Simulation summary

According to r2SCAN meta-GGA, MoTiTa₂Si₄ (space group Pmm2, #25) (remark: doubtful) has a lattice constant c of 5.092 Å.

At the DFT-LDA level, PtPdGe (space group P4/nmm, #129) (lattice fixed to that of PdNiGe) shows a DOS within ~0.2 eV of EF of 0.134 states/eV per atom.

According to r²SCAN+SOC, HgCu₂GeSe₃Te (space group Cm, #8) has a DOS within ~0.4 eV of EF of 0.106 states/eV per atom.

At the HSE06 hybrid DFT level, ZnLaSi (space group I4₁md, #109) shows a single-crystal elastic constant C33 of 182.0 GPa, a single-crystal elastic constant C44 of 64.73 GPa, a ν (Hill average) of 0.188, a vL (polycrystal) of 5.335 km s⁻¹, a S-wave velocity of the polycrystalline material of 3.306 km s⁻¹ and an elastic-constant Debye temperature TD of 383.9 K.

At the MACE-MPA-0 (machine-learned potential) level, Zn₃Mg₂Se₅ (space group R3m, #160) shows a mean atomic volume of 25.1 A^3/atom.

According to HISS+SOC, Mo₂W₂Si₇Ge (space group I4mm, #107) has a DOS within ~0.4 eV of EF of 0.056 states/eV per atom.

At the r2SCAN meta-GGA level, famatinite Cu₃SbS₄ shows a cell parameter a of 5.371 Å, a lattice constant c of 10.74 Å, a ρ_calc of 4.723 g cm⁻³, an average nearest-neighbor distance of 2.307 Å, a distance from antimony to the closest atom in its first coordination shell of 2.439 Å and a d_max from Sb to its first coordination shell of 2.439 Å. As measured, it has a = 5.38, c = 10.76 Å (famatinite) and a density of 4.66 g/cm³ (famatinite, calculated from X-ray cell).

According to GW (G₀W₀@LDA), NaCdCl3 (space group Pm-3m) has a calculated bandgap energy of 3.94 eV.

According to DFT (PBEsol), In3AlPAs3 (space group P3m1) has an E_f of -0.23 eV atom⁻¹.

According to HISS, HfPtNiGa (space group P-6m2) has a mean atomic volume of 15.6 A^3/atom.

According to DFT (PBEsol), Ga₂B₂AsP₃ (space group Pm, #6) has a mean atomic volume of 16.0 A^3/atom.

At the PET-MAD-S 1.6 (machine-learned potential) level, CuPt-ordered GaAlAs2 (space group R3m) shows a mean atomic volume of 22.9 A^3/atom.

At the PBE0 level, Zn₂KBO₃Cl₂ (space group R32, #155) (+0.75% equibiaxial strain in (0001)) shows a lowest optical phonon frequency at Γ (imaginary shown as negative) of 47.32 cm⁻¹.

According to r2SCAN meta-GGA, ZnHgCdSe₃ (space group Cm, #8) has an E_f of -0.59 eV atom⁻¹.

At the DFT (PBEsol) level, PtIrW₂ (space group P4/mmm, #123) shows a lowest optical phonon frequency at Γ (imaginary shown as negative) of 95.09 cm⁻¹, a basal-plane ρe-ph at 300 K of 9.514 μΩ-cm, a phonon-limited resistivity along the c axis at 300 K of 19.95 μΩ-cm, a λep of 0.394 and a 300 K electron mean free path of 10.65 nm.

At the r²SCAN+SOC level, TaTi₂C₂ (space group C2/c, #15) shows a DOS within ~0.2 eV of EF of 0.430 states/eV per atom.

According to r2SCAN meta-GGA, NbAlO₄ (space group P2/c, #13) has a polycrystalline shear modulus in the Voigt-Reuss-Hill approximation of 96.29 GPa, an aggregate Young's modulus Y (VRH) of 252.2 GPa, a maximum zone-centre vibrational frequency of the computational cell of 849.0 cm⁻¹, a ν (Hill average) of 0.310, a vL (polycrystal) of 8.293 km s⁻¹ and a S-wave velocity of the polycrystalline material of 4.354 km s⁻¹.

At the SevenNet-l3i5 (machine-learned potential) level, Zr₃Li (space group Pmmn, #59) shows a mean atomic volume of 21.2 A^3/atom.

At the WC level, NbZrB₄ (space group Pmma, #51) (2/2 superlattice) shows a mean atomic volume of 9.6 A^3/atom.

According to r²SCAN+SOC, Ag₂LaMg₂ (space group I4/mmm, #139) has a DOS within ~0.2 eV of EF of 0.657 states/eV per atom.

According to DFT (PBEsol), Cd₂SiO₄ (space group I-42m, #121) has a low-frequency dielectric constant of 7.7.

At the r²SCAN+SOC level, A15 AuV₃ (space group Pm-3n, #223) (-0.8% equibiaxial strain in (110)) shows a DOS within ~0.2 eV of EF of 1.617 states/eV per atom, a total energy per atom referenced to zero strain of 1.740 meV atom⁻¹ and an average in-plane stress (tensile positive) of -2.530 GPa.

According to PBEsol+D3(BJ), zinc-blende CdSe (space group F-43m, #216) (ε_biax = +2.4% in the (110) plane, all other strains zero) has a total energy per atom referenced to zero strain of 11.89 meV atom⁻¹ and an average in-plane stress (tensile positive) of 2.777 GPa.

At the r2SCAN meta-GGA level, Pd₂Ti₂GeSi (space group R3m, #160) (-1.2% equibiaxial strain in (0001)) shows a low-frequency dielectric constant of 24.2.

At the DFT-LDA level, In₃AgP₂Te₂ (space group P-4m2, #115) shows an E_f of -0.19 eV atom⁻¹.

According to DFT (PBEsol), MgBi2O6 (space group P42/mnm) (+1% uniaxial strain along [001]) has a lowest optical phonon frequency at Γ (imaginary shown as negative) of 65.53 cm⁻¹.

According to DFT (PBEsol), MgSr₂Se₃ (space group Immm, #71) (lattice fixed to that of Ca₂MgSe₃) has a median of the energy distribution of optical transitions of 5.769 eV.

At the HSE06 hybrid DFT level, D022 NbPd3 (space group I4/mmm) (remark: without LO-TO splitting) shows a top zone-centre optical mode of 213 cm⁻¹.

At the r2SCAN meta-GGA level, Al5As2Sb3 (space group R-3m) (-2% biaxial strain in the (11-20) plane) shows a DOS within ~0.2 eV of EF of 0.379 states/eV per atom and an average in-plane stress (tensile positive) of -2.442 GPa.

According to r²SCAN+D3(BJ)-ATM, LaMgNO (space group Pmc2₁, #26) has a calculated bandgap energy of 1.35 eV.

At the r2SCAN meta-GGA level, ZrCdAg₂O₄ (space group I-4, #82) shows a calculated bandgap energy of 0.61 eV.

At the SevenNet-l3i5 (machine-learned potential) level, Cu₂Ta₃ (space group I4/mmm, #139) (remark: without LO-TO splitting) shows a top zone-centre optical mode of 203 cm⁻¹.